Simulation summary

CaCuAs (#187), Vac_Ca (q = 0), pure-element reservoirs, 24-atom supercell by DFT (LDA) (remark: doubtful: it includes the strain energy of another functional's geometry) => ΔE_f 3.72 eV
CaAu2Si2 (#139), Vac_Ca (q = 0), pure-element reservoirs, 25-atom supercell by DFT (r2SCAN) => ΔE_f 3.66 eV
Ca3Cu8Ga3 (P-1), neutral Cu-on-Ca antisite (15-fold site), 28-atom cell, from the pure elements by SevenNet-l3i5 (machine-learned potential) => ΔE_f 1.62 eV
CaTl2Br4 (P-1), neutral Br vacancy (2-fold site), 35-atom cell, from the pure elements by DFT (r2SCAN) (remark: doubtful: it includes the strain energy of another functional's geometry) => ΔE_f 3.96 eV
SrRhAuGa2 (#129), Vac_Sr (q = 0), pure-element reservoirs, 30-atom supercell by DFT (r2SCAN) => ΔE_f 3.75 eV
Ba2As (#225), Vac_Ba (q = 0), supercell of 24 atoms, under arsenic-rich conditions by DFT (LDA) => ΔE_f -0.39 eV
Ta2Mo (#164), Ta_Mo (q = 0), supercell of 36 atoms, under tantalum-rich conditions by DFT-PBEsol => ΔE_f 0.00 eV
Ag3PtF7 (#8), Pt_Ag (q = 0) (8-fold site), pure-element reservoirs, 33-atom supercell by MACE-MPA-0 (machine-learned potential) => ΔE_f 2.51 eV
Mg2Cd2S3Se (Cmmm), neutral S vacancy (next to 2 Cd and 4 Mg), 32-atom cell, from the pure elements by DFT-PBEsol => ΔE_f 3.31 eV
ScIrCoB2 (#119), Vac_Ir (q = 0), pure-element reservoirs, 25-atom supercell by MACE-MPA-0 (machine-learned potential) => ΔE_f 2.75 eV
Pb4SnS4Se (#8), F_i (q = 0), pure-element reservoirs, 30-atom supercell by DFT-PBEsol => ΔE_f -2.07 eV
NbVI6 (#162), Va_I (q = 0), pure-element reservoirs, 24-atom supercell by r²SCAN+rVV10 => ΔE_f 2.32 eV
Li2MgZrSe4 (P2/m), neutral Zr-on-Mg antisite, 32-atom cell, from the pure elements by DFT (r2SCAN) => ΔE_f -0.34 eV
AgAl5 (#156), Al_i (q = 0), supercell of 48 atoms, under aluminum-rich conditions by DFT (r2SCAN) (remark: doubtful: the cell, or its vacuum, may be too small for this result) => ΔE_f 2.31 eV
NbMo3Se6Te2 (#156), Mo_Se (q = 0) (site 4 of 6), pure-element reservoirs, 36-atom supercell by PET-OMat-S (machine-learned potential) (remark: doubtful: it includes the strain energy of another functional's geometry) => ΔE_f 3.71 eV
SnGeSi (#119), Vac_Ge (q = 0), pure-element reservoirs, 30-atom supercell by DFT (r2SCAN) => ΔE_f 2.48 eV
Y6PtIn2 (#189), Pt_i (q = 0), pure-element reservoirs, 27-atom supercell by DFT (r2SCAN) => ΔE_f -1.64 eV
TaNb2C3 (#12), Vac_Nb (q = 0) (site 1 of 3), pure-element reservoirs, 36-atom supercell by DFT (r2SCAN) => ΔE_f 4.13 eV
Ta5W2VC8 (#8), Va_C (q = 0) (next to 6 Ta), pure-element reservoirs, 48-atom supercell by PET-MAD-S 1.6 (machine-learned potential) => ΔE_f 0.68 eV
V6GeSb (#200), N_i (q = 0), pure-element reservoirs, 32-atom supercell by DFT-PBEsol => ΔE_f -0.27 eV
CsKIn2I4 (P2/m), neutral In vacancy (site 2 of 2), 32-atom cell, from the pure elements by N12 (remark: doubtful: it includes the strain energy of another functional's geometry) => ΔE_f 0.96 eV
TiCr2Mn (#216), Mn_Cr (q = 0) (next to 4 Cr and 4 Mn), pure-element reservoirs, 32-atom supercell by DFT-PBEsol => ΔE_f -0.07 eV
WPt6Ag (#123), Vac_Pt (q = 0) (next to 8 Pt and 4 W), pure-element reservoirs, 32-atom supercell by hybrid DFT (HSE06) (remark: doubtful: it includes the strain energy of another functional's geometry) => ΔE_f 1.60 eV
Ba2ScTaO6 (#38), O_i (q = 0), pure-element reservoirs, 30-atom supercell by MACE-MPA-0 (machine-learned potential) => ΔE_f 1.14 eV